Computed values

[PET-OMat-S (machine-learned potential)] Ni4Au3 (space group I4/mmm): formation energy from the elements = 0.08 eV per atom
[r2SCAN] VPt3Zn2 (space group P4/mmm, no. 123), (001) plane strained biaxially by +1.6%, remaining dimensions unchanged: DOS within ~0.2 eV of EF = 0.535 states/eV per atom, strain energy per atom = 10.47 meV/atom, average of the two in-plane principal stresses (tension taken as positive) = 7.011 GPa